Crystal  Space group  Functional  Remark  ΔH_mix relative to ZrIBr2 (Ama2) and ZrClBr2 (Ama2) [meV per atom]
Zr2IClBr4  Pm  rev-vdW-DF2  doubtful: it includes the strain energy of another functional's geometry  2.974